DFT-PBEsol run on TiAsCl [P3m1], ultrathin sheet, 1 layer (remark: doubtful) finished: conduction band minimum below the vacuum level = 4.6 eV
DFT-HSE06 run on zinc-blende HgSe [F-43m], (110) surface, 17.4 Å film finished: conduction band minimum below the vacuum level = 5.0 eV
DFT-HSE06 run on rutile GeO2 (1 0 0) [P4_2/mnm], 8.9 Å film finished: conduction band minimum below the vacuum level = 5.9 eV
DFT-PBEsol run on CsI (0 0 1) [Fm-3m], 15.3 Å film finished: conduction band minimum below the vacuum level = 1.6 eV [expt.: CsI (Pm-3m): electron affinity 0.1 eV]
DFT (LDA) run on Al2O3 (11-20) [R3m], 4.5 Å film finished: conduction band minimum below the vacuum level = 3.7 eV [expt.: Al2O3 (phase not stated): electron affinity 1.35 eV]
PBEsol+D3(BJ) run on CdCl2 [R-3m], ultrathin sheet, 5 layers finished: conduction band minimum below the vacuum level = 4.5 eV
PBE0@PBE run on Al2PSb [R3m], (11-20) surface, 12.4 Å film finished: conduction band minimum below the vacuum level = 3.7 eV
vdW-DF-cx run on Ruddlesden-Popper Ba2SnO4 [I4/mmm], (001) surface, 6.6 Å film finished: conduction band minimum below the vacuum level = 0.8 eV